Simulation summary

Q: What does r²SCAN+rVV10 give for Mg3As2Cl12 (P3)?
A: The enthalpy of formation is -1.59 eV per atom.

Task: estimate the r²SCAN+rVV10 result for SrCaNCl (R-3m).
Answer: enthalpy of formation -1.80 eV per atom

Task: estimate the DFT (r2SCAN) result for B2 LaTl.
Answer: enthalpy of formation -0.54 eV per atom

Q: What does DFT (r2SCAN) give for Mn2Fe2CoAl2 (I4/mmm)?
A: The enthalpy of formation is -0.18 eV per atom.

Q: What does r²SCAN+rVV10 give for UNbO₄Cl₂ (P1̄, #2)?
A: The enthalpy of formation is -2.77 eV per atom.

Task: estimate the DFT-PBE result for MnFeAlB₂ (Amm2, #38).
Answer: enthalpy of formation -0.43 eV per atom

Task: estimate the r²SCAN+rVV10 result for BaSnS₂ (Cc, #9).
Answer: enthalpy of formation -1.51 eV per atom

Q: What does DFT (r2SCAN) give for Li₆CuAsS₂ (P6₃/mmc, #194)?
A: The enthalpy of formation is -1.13 eV per atom.

Q: What does DFT (r2SCAN) give for PtRh₂O₄ (I4₁/amd, #141)?
A: The enthalpy of formation is -0.52 eV per atom.

Task: estimate the DFT-PBE result for HfVSi (I4/mmm, #139).
Answer: enthalpy of formation -0.71 eV per atom

Task: estimate the DFT (r2SCAN) result for MgCuBe (P4₁22, #91).
Answer: enthalpy of formation -0.10 eV per atom

Q: What does DFT-PBE give for cubic perovskite RbTaO₃?
A: The enthalpy of formation is -2.56 eV per atom.